transition-state theory on RPBE with r2SCAN+rVV10's prefactor predicts that a single iridium adatom on iridium (111) with gallium on a quarter of the top-layer lattice sites (remark: not checked against measurements; the added element's arrangement is assumed; the prefactor is assumed, and may be tenfold off) has a rate per path of exchange with a surface atom (25 °C) of 450 s⁻¹, a rate per path of exchange with a surface atom (100 °C) of 43000 s⁻¹, a rate per path of exchange with a surface atom (250 °C) of 7.6e+06 s⁻¹ and a rate per path of exchange with a surface atom (400 °C) of 1.4e+08 s⁻¹.

r2SCAN+rVV10 predicts that the reaction Si-Si + NH3 → Si-NH2 + H-Si of one molecule with one Si-Si bond in a-Si:H with C_H = 10 at.% (simulation cell: H<sub>12</sub>Si<sub>108</sub>) (at one 2.45 Å bond picked for a low product, with the attacked Si bonded to 1 H and 3 Si, and the leaving Si to 4 Si at angles of 109°, 119° and 122° to the bond) (remark: a learned potential made the glass; some cells of the glass have a lower form; the energy may include a settling of the glass) has a zero-point correction to the reaction energy (from the free gas and the empty glass) of -0.02 eV.

GGA-PBEsol gives the band of the O-H stretch of weakly hydrogen-bonded OH bonded to Si (one mode per cell) at the reacting site after the step O-H* + GaMe3 → O-GaMe2* + CH4 on alpha-cristobalite SiO<sub>2</sub> (101) surface carrying 4.9 × 10¹⁴ single silanols/cm² (in-plane cell area of 1.6 nm²) (remark: such values missed their lab check in r2SCAN+rVV10; the product may have lower forms) a harmonic wavenumber of 3380 cm-1.

RPBE//r2SCAN+rVV10 gives the reaction Zr* + 4 F* + Hhfac(g) → ZrF3(hfac)(g) + HF(g) at the added Zr atom (originally bonded to 6 F) on β-ZrF4(100) with one added ZrF4 unit (1.54 nm² cell) (remark: r2SCAN+rVV10 missed its lab check on which materials etch) an overall reaction energy per atom removed of 0.03 eV.

r2SCAN+rVV10 gives the reaction Al* + 3 F* + H2(g) → Al vacancy + AlHF2(g) + HF(g) at a top Al atom (originally bonded to 2 O and 2 F) on amorphous Al2O3 with 7.2 F per nm² (1.11 nm² cell) (remark: this method missed its lab check on which materials etch; one patch of a glass that a learned potential made; the surface is metastable, as it has a lower form) an overall reaction energy per atom removed of 4.95 eV.

rev-vdW-DF2 gives AlCp adsorbed on Al/Co-terminated CoAl(110) a zero-point energy change on adsorption of 0.04 eV, a net Bader charge on the adsorbate of 0.81 e, a work function change on adsorption (one adsorbate per 0.91 nm²) of -0.81 eV and a highest harmonic wavenumber of the adsorbate of 3156 cm-1.

r2SCAN + spin-orbit coupling + Boltzmann transport with a constant relaxation time gives Sr3Sn5 [Cmcm] (r2SCAN structure, axes b < a < c) (remark: the same calculation in r2SCAN missed its lab check on Hall coefficients for a constant mean free path) an ordinary weak-field Hall coefficient at 295 K (negative if electron-like) (field along a) of 2.29 ×10⁻¹⁰ m³/C, an ordinary weak-field Hall coefficient at 295 K (negative if electron-like) (field along b) of 4.65 ×10⁻¹⁰ m³/C, an ordinary weak-field Hall coefficient at 295 K (negative if electron-like) (field along c) of -2.10 ×10⁻¹⁰ m³/C and an ordinary weak-field Hall coefficient at 295 K (negative if electron-like) (averaged over directions) of 1.61 ×10⁻¹⁰ m³/C.

HSE06 + transition-state theory with a kT/h prefactor predicts that a dangling bond of Si3≡Si• type near the Si(001)/HfO<sub>2</sub> interface (0.6 Å into the Si from interface 1, the upper (001) face of Si against HfO2, total charge +1, reaction: among the atoms of Si-H + H on an anion, a step that breaks Si-H and O-H and forms Si-H and O-H) (remark: one path at one site in one model; a more direct path may be much lower; the end differs between HSE06 and r2SCAN; this method missed its lab check) has a log10 of the zero-point-corrected reverse rate per second (at 125 °C) of -5.4 and a log10 of the zero-point-corrected reverse rate per second (at 400 °C) of 2.3.

PBE0-D3(BJ)//ωB97X-D3(BJ) gives the gas-phase dissociative electron attachment e⁻ + TeO2Br2 → TeOBr2⁻ + O (remark: not checked against measurements) a thermochemical threshold energy at 0 K of -0.91 eV.

r2SCAN with semicore states gives an O atom (bonded to 1 In, 1 Ga and 1 Zn at 1.88 to 2.01 Å) in a-InGaZnO<sub>4</sub> at a low density of 5.24 g/cm³ (defect-free quenched configuration #2) (remark: such values missed their lab check; a learned potential made the glass) a quadrupole coupling C_Q of ¹⁷O of -4.49 MHz.

ωB97M-V/SMD//B3LYP-D4 with no outer waters gives aqueous [VF4(H2O)2] (octahedral, doublet) a lowest Wiberg bond order from V to F of 0.73, a highest Wiberg bond order from V to F of 0.79 and a Wiberg bond order from V to water of 0.27.

ωB97M(2)//PBE0-D3(BJ) predicts that the gas-phase reaction ZrCp2(NMe2)2 → ZrCp2H(NMe2) + MeN=CH2 (remark: not checked against measurements) has a reaction enthalpy at 298 K of 152.6 kJ/mol.

r2SCAN+rVV10 predicts that an isolated slab with 8 metal-atom layers built from bulk P42/nmc HfO<sub>2</sub> in the (100) orientation (orientation given for a 3.6 × 3.6 × 5.2 Å bulk cell, top and bottom each with 1 × (O exchanged for 2 F) per 37 Å²) (remark: not checked against measurements; it may have no barrier to the lower form; only metastable) has a change from the bulk in the spacing between cation layers 1 and 2 (counted from the face with the higher vacuum level) of -9.0 %, a change from the bulk in the spacing between cation layers 2 and 3 (counted from the face with the higher vacuum level) of 4.5 %, a change from the bulk in the spacing between cation layers 3 and 4 (counted from the face with the higher vacuum level) of -2.0 %, a change from the bulk in the spacing between cation layers 4 and 5 (counted from the face with the higher vacuum level) of 4.4 %, a change from the bulk in the spacing between cation layers 5 and 6 (counted from the face with the higher vacuum level) of -7.3 % and a change from the bulk in the spacing between cation layers 6 and 7 (counted from the face with the higher vacuum level) of 17.1 %.

r²SCAN predicts that a dangling bond of Si3≡Si• type near the Si(001)/Si<sub>2</sub>N<sub>2</sub>O interface (1.0 Å into the Si from interface 2, total charge +1, reaction: Si-H + H on an anion → bare Si + H2) (remark: one path at one site in one model; the H2 is bound to the site; only H's modes are counted; the same calculation in HSE06 missed its lab check) has a zero-point correction to the forward barrier (with hydrogen) of -0.135 eV, a zero-point correction to the forward barrier (with deuterium) of -0.096 eV, a zero-point correction to the reverse barrier (with hydrogen) of -0.028 eV, a zero-point correction to the reverse barrier (with deuterium) of -0.020 eV, a zero-point correction to the reaction energy (with hydrogen) of -0.107 eV and a zero-point correction to the reaction energy (with deuterium) of -0.076 eV.

RPBE on rescaled rev-vdW-DF2 geometries predicts that an interstitial N atom beneath the RuAl(100) surface with Al termination (weakest-bound N at 5.6 atoms/nm² (4/cell), most stable site at 2.15–4.3 Å depth, others still adsorbed) (remark: the same calculation in rev-vdW-DF2 missed its lab check on pure metals) has an energy relative to N on the surface of 1.21 eV.

r2SCAN+rVV10 predicts that HfCl4 adsorbed on a full inhibitor layer of ethanol (bound by EtOH → C2H5O* + ½ H2; 4.2 per nm²), less one molecule per cell, on clean platinum (111) surface (A = 1.67 nm² per cell) has a shortest distance from the molecule's Cl to the surface's Pt of 2.48 Å, a shortest distance from the molecule's Hf to an inhibitor's O of 2.18 Å, a height of the precursor's Hf above the undisturbed layer's top heavy atom of 1.0 Å and a net Bader charge of the adsorbed molecule of 0.05 e.

DD-PBE0 gives F on O's site in amorphous In-Ga-Zn oxide (In:Ga:Zn = 2:3:1) (at an O site originally bonded to Ga at 1.87 Å, In at 2.12 Å, In at 2.14 Å) (remark: a learned potential made the glass; not checked against measurements; one site in one model; includes a lasting rearrangement of the glass) a transition level below conduction band (+1/-1) of 0.14 eV.

HSE06 (relaxed in HSE06) predicts that an O vacancy in amorphous In-Ga-Zn oxide (In:Ga:Zn = 3:1:2) (168-atom sample no. 2) (remark: a learned potential made the glass; not checked against measurements) has a long-range migration barrier from the deepest site (charge +2) of 1.41 eV.

HSE gives the N self-interstitial in 2H-aluminum nitride (charge 0, spin 1/2, about Cs symmetry, nucleus: Al with 4 N at 1.83 to 1.88 Å, 1.83 Å from the atom with the most spin) a quadrupole coupling eQVzz/h of ²⁷Al of 8.96 MHz, a field-gradient asymmetry η of 0.16, a net spin on the atom (in its Voronoi cell) of -0.003 electrons, a net s spin on the atom (in its PAW sphere) of -0.003 electrons, a net p spin on the atom (in its PAW sphere) of -0.005 electrons and a net d spin on the atom (in its PAW sphere) of 0.002 electrons.

PW6B95-D3(BJ)//ωB97X-D3(BJ) gives the product complex of the gas-phase ligand exchange Ga(CH3)3 + SiH2I2 → Ga(CH3)2I + SiH2ICH3 (singlet) (remark: not checked against measurements) an enthalpy at 298 K relative to the separated reactants of -121.0 kJ/mol.

dielectric-dependent range-separated hybrid r2SCAN gives Nb_Mo defect in a free-standing 2H-MoS<sub>2</sub> monolayer (remark: such values missed their lab check) a transition level above valence band (+1/0) of 0.13 eV, a transition level below conduction band (+1/0) of 2.62 eV, a transition level relative to the vacuum level (+1/0) of -6.53 eV, a transition level above valence band (0/-1) of 0.96 eV, a transition level below conduction band (0/-1) of 1.80 eV and a transition level relative to the vacuum level (0/-1) of -5.70 eV.

r²SCAN gives La interstitial in a-WN (inserted into the largest voids, then relaxed, average over sites) (remark: not checked against measurements; a learned potential made the glass) a solution energy (against bulk La) of -1.48 eV.

rev-vdW-DF2//r2SCAN+rVV10 gives the etch step Br2(g) → Br (on 1 N) + Br (on 1 Si), with the surface's N-Si parted (Br2 breaking its Br-Br bond) on clean β-Si<sub>3</sub>N<sub>4</sub>(10-10) surface (simulation cell of 1.32 nm²) (remark: not checked against measurements) a reaction energy (from the separated reactants to the product) of -3.23 eV.

RPBE predicts that antimony substituted for silicon at the (112)[1-10] symmetrical tilt grain boundary in C11b-structured WSi<sub>2</sub> (one impurity atom per 0.82 nm²) (remark: not checked against measurements; the solute relaxes over 1 Å off that site) has a segregation energy from a substitutional site in bulk WSi2 (negative if bound) (most stable site) of -1.11 eV.

rev-vdW-DF2 predicts that AlH(CH<sub>3</sub>)I surface species on an Al<sub>3</sub>Ti(110) slab with aluminum termination (remark: this method missed its lab check on binding energies) has a harmonic free energy of adsorption at 10 Pa (200 °C) of -0.58 eV, a harmonic free energy of adsorption at 10 Pa (300 °C) of -0.31 eV and a harmonic free energy of adsorption at 10 Pa (400 °C) of -0.05 eV.

r2SCAN + transition-state theory with r2SCAN vibrations predicts that an Al vacancy defect in Pd<sub>2</sub>Al<sub>3</sub> [P-3m1, No. 164] (remark: this method missed its lab check on diffusion in compounds) has a log10 of the defect's own diffusion coefficient in cm²/s at 300 °C (along c) of -11.1.

binary-encounter-Bethe (BEB) theory on Hartree-Fock orbitals with an ωB97M-V threshold predicts that gaseous RuI(CO)3 (name: tricarbonyliodoruthenium) (remark: not checked against measurements; Hartree-Fock's electronic state may differ from DFT's) has a total electron-impact ionization cross section at 10 eV of 0.839 Å², a total electron-impact ionization cross section at 12 eV of 2.13 Å², a total electron-impact ionization cross section at 15 eV of 4.36 Å², a total electron-impact ionization cross section at 20 eV of 7.43 Å², a total electron-impact ionization cross section at 30 eV of 12.5 Å² and a total electron-impact ionization cross section at 50 eV of 16.6 Å².

scalar-relativistic PBE0 predicts that an isolated system of one neutral aluminum atom and one neutral argon atom (lowest state found, impact parameter b = 0, vs. E<sub>cm</sub>) (remark: not checked against measurements) has a distance of closest approach (at 1000 eV) of 0.4199 Å and a distance of closest approach (at 3000 eV) of 0.2545 Å.

r²SCAN predicts that a Zn atom (bonded to 4 O; 2.91 Å from the defect) at interstitial H (charge -1; as a hydroxyl; nearest metals Ga at 2.5 Å, Ga at 2.5 Å, Zn at 2.9 Å, Ga at 3.0 Å and Ga at 3.2 Å) in a-Ga-Zn-O (cation ratio Ga:Zn = 2:1) (remark: such values missed their lab check; a learned potential made the glass; metals trap two of the electrons, and in HSE06 such forms are almost never as stable as charge +1; includes a lasting rearrangement of the glass) has a quadrupole coupling C_Q of ⁶⁷Zn of -35.0 MHz and a field-gradient asymmetry η of 0.34.

HSE gives a P dopant on a Ga site in cubic gallium(III) arsenide (net spin moment: 0 μB for charge +2, 1 μB for charge +1) (remark: such values missed their lab check) a relaxation energy (charge +2, from the geometry of charge +1) of 0.19 eV, a Huang Rhys factor (charge +2, from the geometry of charge +1) of 9.9, an effective phonon energy (charge +2, along the +2/+1 configuration coordinate) of 19 meV, a relaxation energy (charge +1, from the geometry of charge +2) of 0.19 eV, a Huang Rhys factor (charge +1, from the geometry of charge +2) of 9.9 and an effective phonon energy (charge +1, along the +2/+1 configuration coordinate) of 18 meV.

LAK on r2SCAN geometries predicts that an O atom (bonded to 1 In and 2 Zn at 1.90 to 2.16 Å) in amorphous In-Zn oxide (In:Zn = 1:1) (defect-free, quenched sample 4) (remark: such values missed their lab check; a learned potential made the glass) has a quadrupole coupling C_Q of ¹⁷O of -2.58 MHz.

LAK on r2SCAN geometries predicts that an In atom (bonded to 5 O; 3.77 Å from the defect) at an O vacancy holding one H (charge -1; as H on metal; the missing O was bonded to 1 In, 2 Ga and 1 Zn; nearest metals Ga at 1.8 Å, In at 2.0 Å, In at 2.2 Å, Zn at 2.5 Å and In at 3.2 Å) in amorphous In-Ga-Zn-O (In:Ga:Zn = 1:2:1) (remark: such values missed their lab check, which had only other elements; a learned potential made the glass; the structure isn't a minimum in HSE06; metals trap two of the electrons, and in HSE06 such forms are almost never as stable as charge +1) has a quadrupole coupling C_Q of ¹¹⁵In of -249 MHz.